DFT results

At the SevenNet-0 (machine-learned potential) level, Ag$_{8}$TeF$_{6}$ (space group No. 148) shows a volume of 16 Å³/atom. According to PBEsol, HfVWSi$_{6}$ (space group No. 42) has a B$_{0}$ of 180 GPa. At the PET-OMAD-S (machine-learned potential) level, CuHg2InTe4 (space group I-42m) shows a Hill shear modulus of 14.10 GPa, a Young's modulus (Voigt–Reuss–Hill average) of 38.22 GPa, a C$_{11}$ of 53.37 GPa, a C$_{12}$ of 38.89 GPa, a C$_{13}$ of 38.59 GPa and a C$_{33}$ of 56.34 GPa. According to HISS, NbRuIrCo (space group Pmmm) (at 4.5 GPa) has a wavenumber of the lowest-lying optical phonon at the Brillouin zone centre (negative if imaginary) of 165.8 cm^-1. According to DD-RSH-CAM, Na2InNbO4 (space group I-42m) has a calculated bandgap energy of 4.5 eV. According to r2SCAN, LiBaScSb$_{2}$ (space group No. 119) has a volume of 30 Å³/atom. At the PET-OMat-S (machine-learned potential) level, La$_{2}$Ge$_{2}$Se (space group No. 166) (+1.5% shear strain between [0001] and [11-20]) shows a wavenumber of the lowest-lying optical phonon at the Brillouin zone centre (negative if imaginary) of 83.39 cm^-1. At the LDA (VWN) level, ZrTiNSe (space group No. 187) shows a D(E) averaged from about 0.2 eV below to about 0.2 eV above E$_{F}$ of 0.427 states/eV per atom.